First-principles data

1. Ir(CF$_3$C(O)CC(CF$_3$)O)(CO)$_2$(ads) → Ir(CO)$_2$(ads) + CF$_3$C(O)CC(CF$_3$)O(ads) on Ir(111): rev-vdW-DF2 (remark: this method puts whole depositions too far uphill) reaction energy E$_{rxn}$, non-interacting separate adsorbates 0.15 eV
2. CH$_3$NH(ads) → CH$_3$(ads) + NH(ads) on TiSi(210) (Si termination, cell axes b < c < a): RPBE//rev-vdW-DF2 (remark: not checked against measurements) reaction energy E$_{rxn}$, non-interacting separate adsorbates -0.37 eV
3. dissociation of adsorbed CH$_3$CH$_2$OH into adsorbed CH$_2$CH$_2$OH and H on Ru(0001): RPBE//rev-vdW-DF2 (remark: not checked against measurements) reaction energy E$_{rxn}$, non-interacting separate adsorbates 0.13 eV
4. cleavage of chlorine from surface-bound SiH$_2$Cl, with SiH$_2$ and Cl both staying adsorbed, on Mo$_5$Si$_3$(110) terminated by silicon: rev-vdW-DF2 (remark: not checked against measurements) reaction energy E$_{rxn}$, non-interacting separate adsorbates -0.13 eV
5. the reaction Ru(chd)(CO)2* → Ru(chd)(CO)* + CO* on Al-terminated RuAl(100), chd: 1,3-cyclohexadiene: rev-vdW-DF2 (remark: this method puts whole depositions too far uphill) reaction energy E$_{rxn}$, non-interacting separate adsorbates 0.47 eV
6. otherwise H-covered Si(110), reaction SiCl2(g) → SiCl2* (addition to dangling bonds; the Si atom bridges the two sites) at two bonded surface atoms (bare Ge and bare Ge), 1.25 nm² cell: rev-vdW-DF2//r2SCAN+rVV10 (remark: not checked against measurements) reaction energy relative to the separated reactants -1.43 eV
7. reaction CoCl* → Co* + Cl* on Si-terminated CoSi2(111) precovered with 16.1 Si per nm², 1.12 nm² surface supercell: optB88-vdW//rev-vdW-DF2 (remark: this method puts whole depositions too far uphill) reaction energy E$_{rxn}$, non-interacting separate adsorbates 0.08 eV
8. otherwise unpassivated Si(001)-(2×1), reaction PH2* → PH* + H* (decomposition of an adsorbed fragment; the group's H moves to a surface Si atom that is three or more bonds from its site, and its P atom bonds to a surface Si atom that is bonded to its site) at neighbouring atoms of two dimers in one row (Si-PH2 and Si-H), surface cell area 2.36 nm²: rev-vdW-DF2//r2SCAN+rVV10 (remark: not checked against measurements; a state with two lone dangling bonds may have a lower, spin-polarized form; the reference surface isn't in its lowest form) reaction energy (negative = exothermic) -1.15 eV
9. hydrogenated amorphous silicon nitride (SiN:H) with 20% H (modelled as Si44N62H26), reaction Si-N + H2 → Si-H + H-N of one molecule with one Si-N bond, lowest found in a search over such bonds: PBE0-D3(BJ) on r2SCAN+rVV10 geometries (remark: the same calculation in r2SCAN+rVV10 missed its lab check on reaction energies; the glass is a bond-switching model) net reaction energy E$_{rxn}$ (reference: molecule in vacuum and empty glass matrix, negative values favorable) -0.91 eV
10. SiH$_3$SiH$_2$SiH$_2$* dissociation into SiH$_2$SiH$_2$* and SiH$_3$* on the Co/Si-terminated CoSi(100) surface: rev-vdW-DF2 (remark: not checked against measurements; an adsorbate has partly split) reaction energy E$_{rxn}$, non-interacting separate adsorbates 0.04 eV
11. the reaction MoO(CH3)Cl3* + H* → MoOCl3* + CH4* on Mo(321): rev-vdW-DF2 (remark: this method puts whole depositions too far uphill) reaction energy E$_{rxn}$, non-interacting separate adsorbates -0.19 eV
12. conversion of surface-bound SiCl$_3$OC(CH$_3$)(CHC(CH$_3$)(O)) to surface-bound SiCl$_2$OC(CH$_3$)(CHC(CH$_3$)(O)) plus one Cl adatom on the silicon-terminated (011) face of IrSi (b the shortest axis, c the longest): optB88-vdW//rev-vdW-DF2 (remark: not checked against measurements; a lower, chelated state may have been missed) reaction energy E$_{rxn}$, non-interacting separate adsorbates -1.13 eV